Computed values

Within GGA-PBE, Hf2Zr2N3 in R3m, #160 (-0.75% biaxial strain in the (10-10) plane) is found to have a density of states within about 0.2 eV of the Fermi level of 0.583 states/eV per atom, an energy relative to the unstrained cell of 0.482 meV/atom and a mean in-plane stress, positive in tension of -2.489 GPa.
Within r²SCAN, WPtS2Te2 in Cm, #8 is found to have a density of states within about 0.4 eV of the Fermi level of 0.326 states/eV per atom.
Li2AuCuCd4 in R3m, #160 was studied in GGA-PBE, where its density of states within about 0.2 eV of the Fermi level equals 0.294 states/eV per atom.
Within SevenNet-0 (machine-learned potential), MgCdZn2O4 in P3m1, #156 (P3m1 order with 30% unlike pairs) is found to have an elastic constant C44 of 26.94 GPa, a highest zone-centre vibration of the computed cell of 566.1 cm⁻¹ and an energy relative to the P3m1 order with 40% unlike pairs of 2.492 meV/atom.